## LaCu2 in P6/mmm
r2SCAN meta-GGA results
vibrational free energy at 50 K: 20 meV/atom
vibrational free energy at 100 K: 14 meV/atom
vibrational free energy at 200 K: -13 meV/atom
vibrational free energy at 298 K: -52 meV/atom
vibrational free energy at 600 K: -215 meV/atom
vibrational free energy at 1000 K: -491 meV/atom

## cesium gallium sulfide CsGaS$_{3}$ in #14
HSE06 hybrid DFT results
electronic contribution to the dielectric constant: 3.79
index of refraction (n): 1.95
Δn: 0.201
optical reflectivity at photon energies below E$_{g}$: 0.103
high-frequency polarizability α$_{∞}$: 16.3 Å³ per formula unit

## HfS2 in R-3m
r2SCAN+rVV10 results
one-dimensional r.m.s. amplitude of vibration of hafnium atoms at 0 K: 0.035 Å
one-dimensional r.m.s. amplitude of vibration of sulfur atoms at 0 K: 0.049 Å

## SrCuSF in P4/nmm
r2SCAN meta-GGA results
average frequency weighted by the Sr partial VDOS: 137 cm-1
average frequency weighted by the Cu partial VDOS: 87 cm-1
average frequency weighted by the S partial VDOS: 221 cm-1
average frequency weighted by the F partial VDOS: 272 cm-1